Computed values

formula  case  functional  remark  r(Ni-H) [Å]  distance from Ni to its nearest bonded Si neighbour [Å]  Ni-Si bond length (max) [Å]  substrate–adsorbate bond distance d(Ni–Si) [Å]
clean (010)-oriented NiSi surface (Pnma convention, b shorter than a and c)  surface Ni atom (bonded to H and 4 Si, and to Si of the adsorbate; 0.2 Å above the adsorbate-free surface's top heavy atom) beside intact adsorbed SiH3(NEt2), surface coverage 0.89 nm⁻²  r²SCAN+rVV10  the thin slab distorts; the surface is metastable, as it has a lower form  1.58  2.25  2.40  2.21